compound	space group	system	functional	remark	result
MgIrLi2	I4/mmm	-	HSE06	-	calculated band gap 0.00 eV
NiAgCu6	P2/m	-	HSE06	-	density of states within about 0.2 eV of the Fermi level 0.239 states/eV per atom
CdZnTe2	P-4m2	+2% uniaxial strain along [110]	PET-OMAD-S (machine-learned potential)	-	energy relative to the unstrained cell 1.222 meV/atom; uniaxial stress, positive in tension 0.637 GPa
WRu5	P-62m	-	PBEsol	-	density of states within about 0.2 eV of the Fermi level 0.755 states/eV per atom
YSeCl	Pmmn	-	vdW-DF	doubtful	hole mass (harmonic mean over directions) 0.718 m_e
TaCr2BC	Pmc21	on the lattice of TaMo2BC	LDA	-	calculated band gap 0.00 eV
LaScO	P4/nmm	on the lattice of LaAlO	TM	-	calculated band gap 0.00 eV
TiCo4Pt	F-43m	-	r2SCAN+rVV10	doubtful	elastic Debye temperature 402.7 K
MgMn2O4	Fd-3m	on the lattice of MgNi2O4	LDA	-	calculated band gap 0.00 eV
C12H8Br2AgN4	P-1	on the lattice of C12H8Br2CuN4	vdW-DF-cx	doubtful: a missing or small moment may come from starting with too little spin, or none	calculated band gap 0.00 eV
KCdCrBr6	P312	+1% biaxial strain in the (0001) plane	PBEsol	-	calculated band gap 1.58 eV
Li3NbS2Se2	Cmm2	-	r2SCAN	doubtful	hole mass (harmonic mean over directions) 1.876 m_e
SrGaSiH	P3m1	+1.2% biaxial strain in the (10-10) plane	HSE06	without LO-TO splitting	highest zone-center phonon frequency 1136 cm⁻¹
BiVSe4	C2/m	-	rev-vdW-DF2	-	net magnetic moment 0.07 μB per atom
MgHg2Zn3Te6	Cm	-	LDA	doubtful: it includes the strain energy of another functional's geometry	formation energy -0.35 eV per atom
ZrPtSSe3	Cm	-	HSE06+BSE	-	median energy of the optical transitions 3.209 eV
UPd2Ga3	P6/mmm	-	PBEsol+D3(BJ)	not the ground state; doubtful: it includes the strain energy of another functional's geometry	formation energy -0.40 eV per atom
ZnGeO3 ilmenite	-	-	MACE-MPA-0 (machine-learned potential)	-	formation energy -1.70 eV per atom
CuSbS	Pmn21	-	MACE-MPA-0 (machine-learned potential)	-	shear modulus (Hill average) 21.18 GPa; Young's modulus (Hill average) 57.61 GPa; Poisson's ratio (Hill average) 0.360; longitudinal speed of sound in a polycrystal 3.988 km/s; transverse speed of sound in a polycrystal 1.865 km/s; elastic Debye temperature 231.2 K
Mg3VCo4	R-3m	-	SevenNet-0 (machine-learned potential)	-	elastic constant C44 46.61 GPa; Poisson's ratio (Hill average) 0.347; longitudinal speed of sound in a polycrystal 6.133 km/s; transverse speed of sound in a polycrystal 2.968 km/s; elastic Debye temperature 419.9 K
Y2SiCrO8	I-4	-	r2SCAN	-	calculated smallest direct gap 0.977 eV
HfVBr6	P-31m	spins 120° spiral	rev-vdW-DF2	-	net magnetic moment 0.00 μB per atom
WPt2Co	Cmcm	-	PBEsol	-	net magnetic moment 0.10 μB per atom
Li2NiIn	F-43m	-	PET-OMat-S (machine-learned potential)	-	bulk modulus 57 GPa